DFT results

We ran r2SCAN+rVV10 on a short-circuited Ru(0001)/Hf$_{0.5}$Zr$_{0.5}$O$_2$(111)/Ru(0001) capacitor with a polar Pca2_1 film (6 cation planes thick, ordered alloy, hcp Ru strained to fit the film, abrupt single-domain model, polarization counted from cubic fluorite, polarized from bottom to top, with one O vacancy just under cation plane 6 from the bottom (by its place in the cubic fluorite), on a site that is fourfold in the bulk, one per 45 Å², neutral cell) (remark: not checked against measurements; the vacancy moved to another sort of site, and these values are for that one) and found that its distance from the emptied site to the nearest Zr (after relaxation) is 2.33 Å, its distance from the emptied site to the nearest Ru (after relaxation) is 2.24 Å, its distance from the emptied site to the nearest O (after relaxation) is 2.19 Å and its distance from the emptied site to the nearest Hf (after relaxation) is 2.08 Å.